First-principles data

rev-vdW-DF2//r²SCAN+rVV10 gives the reaction Si3H8 → Si2H5* + SiH3* on bare Si0.5Ge0.5(100) slab whose surface dimers are buckled with p(2×2) periodicity (1.22 nm² cell) (remark: r2SCAN+rVV10 missed its lab check on barriers; a lower path may exist; one random arrangement of the alloy) an activation barrier (from the adsorbed state) of 0.64 eV and a transition-state energy (relative to the separated reactants) of -0.07 eV.
r²SCAN+rVV10 predicts that the reaction W(CO)6 → W(CO)5* + CO* at a full inhibitor layer of aniline (bound by aniline → C6H6N* + ½ H2; 4.5 per nm²) on clean TiN(100) (1.78 nm² cell) (remark: not checked against measurements; an unconfirmed saddle) has a transition-state energy (relative to the separated reactants) of 2.06 eV and a shift of the transition-state energy by the inhibitor (inhibited less uninhibited surface, each at its best site) of 3.21 eV.
optB88-vdW//r²SCAN+rVV10 predicts that (cyclopentadienyl)tris(dimethylamido)hafnium adsorbed on a full inhibitor layer of 1-octanethiol (bound by OctSH → C8H17S* + ½ H2; 6.1 per nm²), less one molecule per cell, on clean W(110) (1.48 nm² cell) (remark: not checked against measurements) has a molecular adsorption energy (negative if bound) of -0.81 eV.
transition-state theory on optB88-vdW//r²SCAN+rVV10 gives the reaction [C4H10O3Si]H* + Hf(NMe2)4 → [C4H10O3Si]Hf(NMe2)3* + HNMe2 (Hf(NMe2)4 = tetrakis(dimethylamido)hafnium) at a full inhibitor layer of butyltrihydroxysilane (bound by Si(nBu)(OH)3 + OH* → SiC4H11O3* + H2O; 4.2 per nm²) on amorphous HfO2 surface with an OH density of 6.7 nm⁻² (1.19 nm² cell, gas at 10 Pa) (remark: not checked against measurements; one patch of a glass that a learned potential made; the reference layer relaxed to a lower form; with estimated vibrations) a Arrhenius activation energy of the reaction from the adsorbed state (250 °C) of 0.31 eV, a log10 of the rate constant of the reaction from the adsorbed state in s⁻¹ (250 °C) of 6.4, a log10 of the reverse rate constant in s⁻¹ (250 °C) of 6.6 and a log10 of the reaction probability per collision (250 °C) of -4.2.
transition-state theory on r²SCAN+rVV10 predicts that tricarbonyl(trimethylenemethane)ruthenium adsorbed on a full inhibitor layer of phenylphosphonic acid (bound by PhPO3H2 + OH* → PC6H6O3* + H2O; 3.4 per nm²), less one molecule per cell, on amorphous SiO2 with 4.1 OH per nm² (1.45 nm² cell) (remark: not checked against measurements; one patch of a glass that a learned potential made; the slab has a lower form; with estimated vibrations) has a Arrhenius activation energy of molecular desorption (250 °C) of 0.70 eV, a log10 of the prefactor of molecular desorption in s⁻¹ (250 °C) of 17.6, a log10 of the rate constant of molecular desorption in s⁻¹ (150 °C) of 9.2, a log10 of the rate constant of molecular desorption in s⁻¹ (250 °C) of 10.8 and a log10 of the rate constant of molecular desorption in s⁻¹ (350 °C) of 11.9.
transition-state theory on ωB97M-V//r²SCAN+rVV10 predicts that the reaction C5H13O2Si* + H2 → C5H14O2Si + H* at a full inhibitor layer of trimethoxy(propyl)silane (bound by Si(nPr)(OMe)3 + H* → SiC5H13O2* + CH4O; 2.0 per nm²) on amorphous WO3 with 4.1 OH per nm² (a model of tungsten's native oxide) (1.46 nm² cell, gas at 10 Pa) (remark: r2SCAN+rVV10 missed its lab check on layers' densities and losses; one patch of a glass that a learned potential made; the saddle covers only part of the step; with estimated vibrations) has a log10 of the rate constant of the reaction from the adsorbed state in s⁻¹ (250 °C) of -15.5.
transition-state theory on optB88-vdW//r²SCAN+rVV10 gives the reaction Ru(chd)(CO)3 → Ru(chd)(CO)2* + CO* (Ru(chd)(CO)3 = tricarbonyl(1,3-cyclohexadiene)ruthenium) at a full inhibitor layer of acetylacetone (enol) (bound by Hacac → C5H7O2* + ½ H2; 2.7 per nm²) on clean Cu(111) (1.48 nm² cell, gas at 10 Pa) (remark: not checked against measurements; an unconfirmed saddle; the inhibitors move aside, over an unknown barrier; with estimated vibrations) a log10 of the net rate per site in s⁻¹, ignoring competing reactions (150 °C) of -9.9, a log10 of the net rate per site in s⁻¹, ignoring competing reactions (250 °C) of -8.4 and a log10 of the net rate per site in s⁻¹, ignoring competing reactions (350 °C) of -7.8.
transition-state theory on rev-vdW-DF2//r²SCAN+rVV10 gives MoO2Cl2 adsorbed on a full inhibitor layer of aniline (bound by aniline + OH* → C6H6N* + H2O; 3.3 per nm²) on hydroxyl-covered hexagonal La2O3(0001) (OH coverage 10.0 nm⁻²) (1.20 nm² cell) (remark: not checked against measurements; the slab has a lower form; the surface has many forms, and lower ones may exist; with estimated vibrations) a Arrhenius activation energy of molecular desorption (400 °C) of 0.50 eV, a log10 of the rate constant of molecular desorption in s⁻¹ (250 °C) of 11.6 and a log10 of the rate constant of molecular desorption in s⁻¹ (400 °C) of 12.7.
transition-state theory on ωB97M-V//r²SCAN+rVV10 predicts that the reaction Mo(PhEt)(PhEt·H)* + H2 → MoH(PhEt)* + PhEt·H2 on β-Si3N4(0001) with 6.0 OH and 6.0 NH per nm², carrying the product of O-H* + Mo(PhEt)2 → O-Mo(PhEt)(PhEt·H)* (1.50 nm² cell, gas at 10 Pa) (remark: not checked against measurements; a higher saddle may lie on the way; a lower path may exist; the reference surface relaxed to a lower form; the slab has a lower form; the surface rearranged as it relaxed; with estimated vibrations) has a Arrhenius activation energy of the reaction from the adsorbed state (250 °C) of 1.33 eV, a log10 of the rate constant of the reaction from the adsorbed state in s⁻¹ (250 °C) of -1.7, a log10 of the reverse rate constant in s⁻¹ (250 °C) of 10.0 and a log10 of the reaction probability per collision (250 °C) of -14.5.
r²SCAN+rVV10 gives WOCl4 adsorbed on a full inhibitor layer of aniline (bound by aniline + OH* → C6H6N* + H2O; 4.5 per nm²) on amorphous Al2O3 surface with an OH density of 7.2 nm⁻² (1.11 nm² cell) (remark: one patch of a glass that a learned potential made; the slab has a lower form) a shortest distance from the molecule's Cl to an inhibitor's H of 2.84 Å, a height of the precursor's W above the undisturbed layer's top heavy atom of 2.1 Å and a net Bader charge of the adsorbed molecule of -0.28 e.
optB88-vdW//r²SCAN+rVV10 predicts that H2 adsorbed on AlN(0001), with NH2 on three in four of the top Al atoms and NH3 on the rest, carrying the product of Ru(C6H6)(chd) → Ru(C6H6)* + chd (1.00 nm² cell) (remark: not checked against measurements; its electronic state is in doubt; the polar slab has an unscreened field; the precursor's own reaction is doubtful; the reference surface relaxed to a lower form) has a molecular adsorption energy (negative if bound) of -0.09 eV.
rev-vdW-DF2//r²SCAN+rVV10 gives the reaction Co(CO)3(NO) → Co(CO)2(NO)* + CO* on clean Ru(0001) (1.01 nm² cell) (remark: r2SCAN+rVV10 missed its lab check on barriers; the saddle may be that of another motion) an activation barrier (from the adsorbed state) of 0.17 eV and a transition-state energy (relative to the separated reactants) of -3.36 eV.
r²SCAN+rVV10 predicts that the reaction Ru(EtCp)2 → C14H17Ru* + H* (by C-H scission; Ru(EtCp)2 = bis(ethylcyclopentadienyl)ruthenium) at a full inhibitor layer of (dimethylamino)trimethylsilane (bound by SiMe3(NMe2) + H* → SiC3H9* + C2H7N; 2.7 per nm²), less one molecule per cell, on amorphous MoO3 with 4.1 OH/nm² (model of the native oxide on Mo) (1.46 nm² cell) (remark: not checked against measurements; a surface atom is drawn up, over an unknown barrier; one patch of a glass that a learned potential made) has a reaction energy (from the separated reactants to the adsorbed products) of -0.19 eV.
transition-state theory on rev-vdW-DF2//r²SCAN+rVV10 predicts that the reaction C4H9S* → C4H9* + S* at a full inhibitor layer of butanethiol (bound by BuSH → C4H9S* + ½ H2; 7.0 per nm²) on bare Rh(111) (0.99 nm² cell) (remark: r2SCAN+rVV10 missed its lab check on layers' densities and losses; a lower path may exist; its electronic state is in doubt; r2SCAN+rVV10's magnetism here may be an artefact; with estimated vibrations) has a log10 of the rate constant of the forward reaction in s⁻¹ (250 °C) of -0.5.
HSE06-D3(BJ)//r²SCAN+rVV10 gives the reaction Ru(tmm)(CO)3 → C7H5O3Ru* + H* (by C-H scission, and then H2O leaves to the gas; Ru(tmm)(CO)3 = tricarbonyl(trimethylenemethane)ruthenium) at a full inhibitor layer of 3-hexyne (bound by hexyne + H* → C6H11*; 2.8 per nm²) on wurtzite-structure (B4) CoO(0001) with 5.7 bridging OH per nm², standing in for the native oxide of cobalt (1.40 nm² cell) (remark: not checked against measurements) a reaction energy (from the separated reactants to the adsorbed products) of 2.34 eV and a reaction energy (from the separated reactants to the separated products) of 3.58 eV.
optB88-vdW//r²SCAN+rVV10 gives the reaction MoF6 → MoF6* (between the inhibitors) at a full inhibitor layer of butanal (bound by butanal → C4H7O* + ½ H2; 5.9 per nm²), less one molecule per cell, on clean Mo(110) (1.54 nm² cell) (remark: not checked against measurements; the adsorbed precursor is ionized, so this holds only at about one per cell; the top may be a constrained point on the way into the layer) an activation barrier (from the adsorbed state) of 0.64 eV.
r²SCAN+rVV10 gives HfCl4 adsorbed on a full inhibitor layer of butanethiol (bound by BuSH + NH2* → C4H9S* + NH3; 3.4 per nm²), less one molecule per cell, on Si(100)-(2×1), with one NH2 and one H on each dimer, and every NH2 on the same side of the row (1.18 nm² cell) a shortest distance from the molecule's Cl to the surface's H of 2.55 Å, a shortest distance from the molecule's Hf to an inhibitor's S of 2.82 Å, a shortest distance from the molecule's Hf to the surface's N of 2.43 Å and a height of the precursor's Hf above the undisturbed layer's top heavy atom of -1.6 Å.
optB88-vdW//r²SCAN+rVV10 predicts that the reaction Hf(NMe2)4 → Hf(NMe2)3* + NMe2* (Hf(NMe2)4 = tetrakis(dimethylamido)hafnium) at a full inhibitor layer of butanethiol (bound by BuSH → C4H9S* + ½ H2; 6.5 per nm²) on clean NiAl(110) (0.92 nm² cell) (remark: not checked against measurements; a product has no bond to the surface, and might desorb; a surface atom is drawn up, over an unknown barrier; includes a rearrangement of the surface) has a reaction energy (from the separated reactants to the adsorbed products) of 0.52 eV.
r²SCAN+rVV10 gives the reaction [C5H4N]* + MoCl5 → Cl* + [C5H4N]MoCl4* at a full inhibitor layer of pyridine (bound by pyridine → C5H4N* + ½ H2; 5.2 per nm²) on pristine cubic TaN(100), distorted (1.54 nm² cell) (remark: not checked against measurements; a structure isn't fully relaxed; from a constrained structure, not a true saddle; the adsorbed precursor is ionized, so this holds only at about one per cell; the ideal slab's distortion is peculiar to this cell; the reference layer relaxed to a lower form) an activation barrier (from the adsorbed state) of 4.95 eV.
optB88-vdW//r²SCAN+rVV10 predicts that the reaction MoOF3* + H2 → MoHOF2* + HF on amorphous Ta2O5 with 4.7 OH per nm², carrying the product of O-H* + MoOF4 → O-MoOF3* + HF (1.27 nm² cell) (remark: not checked against measurements; an unconfirmed saddle; one patch of a glass that a learned potential made; the precursor's own reaction is doubtful; the slab has a lower form) has an activation barrier (from the adsorbed state) of 1.29 eV and a transition-state energy (relative to the separated reactants) of 1.20 eV.
transition-state theory on ωB97M-V//r²SCAN+rVV10 gives the reaction O-H* + Ru(C6H6)(chd) → O-Ru(chd)(C6H6·H)* (Ru(C6H6)(chd) = (benzene)(1,3-cyclohexadiene)ruthenium) on hydroxylated monoclinic ZrO2 (-111) surface with a bridging OH density of 4.5 nm⁻² (1.33 nm² cell, gas at 10 Pa) (remark: r2SCAN+rVV10 missed its lab check on sticking probabilities; a higher saddle may lie on the way; a lower path may exist; the product can fall back, so it assumes a further step that takes 1 s; with estimated vibrations) a log10 of the net rate per site in s⁻¹, ignoring competing reactions (150 °C) of -22.4, a log10 of the net rate per site in s⁻¹, ignoring competing reactions (250 °C) of -20.0, a log10 of the net rate per site in s⁻¹, ignoring competing reactions (350 °C) of -19.2 and a log10 of the net rate per site in s⁻¹, ignoring competing reactions (450 °C) of -18.6.
transition-state theory on optB88-vdW//r²SCAN+rVV10 gives the reaction MoF6 → MoF4* + F* + F* on bare Ta(110) (1.23 nm² cell, gas at 10 Pa) (remark: r2SCAN+rVV10 missed its lab check on sticking probabilities; a structure isn't fully relaxed; an upper limit; its electronic state is in doubt; no saddle was found; other bonds change too; the adsorbed molecule has a nearly broken bond) a log10 of the net rate per site in s⁻¹, ignoring competing reactions (150 °C) of 4.2, a log10 of the net rate per site in s⁻¹, ignoring competing reactions (250 °C) of 4.2, a log10 of the net rate per site in s⁻¹, ignoring competing reactions (350 °C) of 4.2 and a log10 of the net rate per site in s⁻¹, ignoring competing reactions (450 °C) of 4.1.